Calculated properties

Within r²SCAN+rVV10, HfK2Sb2O6 (P-3m1) is found to have an energy separation ΔE to the next valence band of 0.48 eV. Within r²SCAN+rVV10, C18H28CoF6O6 (P-1) is found to have a formation enthalpy of -0.55 eV per atom. Pd2CeP2 (I4/mmm) was studied in DFT (r2SCAN), where its occupation n_5d per Ce atom equals 2.2, its DOS-weighted average of E − EF over occupied Ce 5d states equals -3.44 eV, its occupation n_4f per Ce atom equals 1.2, its DOS-weighted average of E − EF over occupied Ce 4f states equals -0.55 eV, its occupation n_4d per Pd atom equals 9.2 and its DOS-weighted average of E − EF over occupied Pd 4d states equals -3.71 eV. Within DFT (r2SCAN), Ga4Pd2CaSr (Amm2) is found to have an occupation n_4d per Pd atom of 9.3, a DOS-weighted average of E − EF over occupied Pd 4d states of -3.60 eV, an occupation n_4s per Ga atom of 1.3, a DOS-weighted average of E − EF over occupied Ga 4s states of -6.22 eV, an occupation n_4p per Ga atom of 2.4 and a DOS-weighted average of E − EF over occupied Ga 4p states of -2.65 eV. Within r²SCAN+rVV10, La5SrSe6 (C2/m) is found to have a shortest La–Se distance of 3.04 angstrom and a shortest Sr–Se distance of 3.04 angstrom. Sn2GeAsP2 (Fmm2) was studied in DFT (r2SCAN), where its shear modulus of elasticity equals 40.4 GPa, its elastic modulus equals 101 GPa, its Poisson's ratio ν equals 0.25, its D_calc equals 5.68 g/cm^3, its bulk modulus −V(∂P/∂V) equals 65.0 GPa and its elastic anisotropy index Aᵁ equals 1.6. Within r²SCAN shifted to the HSE06 gap, NaI3O8 (P-4) is found to have a refractive index extrapolated to infinite wavelength of 1.99, a high-frequency dielectric constant ε∞ of 3.96, a n at 589 nm of 2.05, a Δn (long-wavelength limit) of 0.172, a Δn(589 nm) of 0.191 and an Abbe number Vd of 23. Within r²SCAN+rVV10, LuRbGeSe3 (P2_1/m) is found to have a germanium 4s band centre (filled states only, valence band top at zero) of -7.31 eV, an occupation n_4p per Ge atom of 2.2, an occupation n_4p per Se atom of 4.7 and a selenium 4p band centre (filled states only, valence band top at zero) of -2.36 eV. Within DFT (r2SCAN), Ga2CoZr2 (C2/m) is found to have an occupation n_4d per Zr atom of 3.0, a DOS-weighted average of E − EF over occupied Zr 4d states of -1.87 eV, an occupation n_3d per Co atom of 7.8, a DOS-weighted average of E − EF over occupied Co 3d states of -1.93 eV, an occupation n_4s per Ga atom of 1.1 and a DOS-weighted average of E − EF over occupied Ga 4s states of -6.73 eV. Ga2AgSc (P4/mmm) was studied in DFT (r2SCAN), where its absorptive part of the interband relative permittivity at 0.5 eV equals 29, its absorptive part of the interband relative permittivity at 0.75 eV equals 34, its absorptive part of the interband relative permittivity at 1 eV equals 26, its absorptive part of the interband relative permittivity at 1.25 eV equals 23, its absorptive part of the interband relative permittivity at 1.5 eV equals 21 and its absorptive part of the interband relative permittivity at 2 eV equals 19. Within DFT (r2SCAN), ScSr2TeO6 (R-3) is found to have an average Sr Bader charge of 1.63 e, an average Sc Bader charge of 2.06 e, an average Te Bader charge of 2.81 e and an average O Bader charge of -1.36 e. Within DFT (r2SCAN), TiAsO4F (C2/c) is found to have a stiffness coefficient c44 of 35.8 GPa, a stiffness coefficient c55 of 88.2 GPa, a stiffness coefficient c66 of 55.1 GPa, a stiffness coefficient c15 of -50.3 GPa, a stiffness coefficient c25 of -1.9 GPa and a stiffness coefficient c35 of 19.0 GPa. Ni13Co2 (P-1) was studied in DFT (r2SCAN), where its volume magnetization μ0M equals 0.97 T and its spin polarization P at the Fermi energy equals -72 %. FeKCl3 (Pnma) was studied in r²SCAN+U, where its B/G ratio equals 1.83, its longitudinal sound velocity vL equals 3.98 km s⁻¹, its shear sound velocity equals 2.24 km s⁻¹, its average elastic wave velocity vm equals 2.49 km s⁻¹, its ΘD equals 257 K and its minimum lattice thermal conductivity κ_min equals 0.57 W/m-K. Within DFT (r2SCAN), PdEuSbO6 (P-31c) is found to have a shortest Sb–O distance of 1.99 angstrom, a shortest Pd–O distance of 2.00 angstrom and a shortest Eu–O distance of 2.35 angstrom. Within r²SCAN+U, MnCuTeO6 (Pc) is found to have a formation enthalpy of -1.28 eV per atom. C2H3N3S (P2_1/c) was studied in r²SCAN+rVV10, where its electron effective mass equals 4.90 mₑ. Within r²SCAN+rVV10, PaHg2RbBr6 (P2_1/c) is found to have an average Rb Bader charge of 0.86 e, an average Hg Bader charge of 0.01 e, an average Pa Bader charge of 2.43 e and an average Br Bader charge of -0.55 e. Within DFT (r2SCAN), SnAgLa6 (I4/mmm) is found to have an occupation n_5d per La atom of 2.3, a DOS-weighted average of E − EF over occupied La 5d states of -1.09 eV, an occupation n_4f per La atom of 0.1, a DOS-weighted average of E − EF over occupied La 4f states of -0.81 eV, an occupation n_4d per Ag atom of 9.8 and a DOS-weighted average of E − EF over occupied Ag 4d states of -4.81 eV. Within DFT (r2SCAN), Al2ZnPt3 (P4/mmm) is found to have a wavelength of the dip in reflectivity of 520 nm and a reflectance R(λ_dip) of 44 %. ScAlO3 (P21/m) was studied in DFT (r2SCAN), where its electron effective mass equals 3.10 mₑ. Within DFT (r2SCAN), La2FeSi2 (C2/m) is found to have a stiffness coefficient c44 of 46.3 GPa, a stiffness coefficient c55 of 31.3 GPa, a stiffness coefficient c66 of 41.1 GPa, a stiffness coefficient c15 of -7.4 GPa, a stiffness coefficient c25 of 5.3 GPa and a stiffness coefficient c35 of -0.8 GPa. Within DFT (r2SCAN), FeMoHf (Imma) is found to have a ⟨V_Bader⟩(Hf) of 14.8 Å³, a ⟨V_Bader⟩(Mo) of 19.0 Å³ and a ⟨V_Bader⟩(Fe) of 14.8 Å³. Within DFT (r2SCAN), Pb9Rb4 (P2_1/m) is found to have a computed minimum direct energy gap of 0.58 eV and a computed electronic band gap Eg with SOC included of 0.62 eV.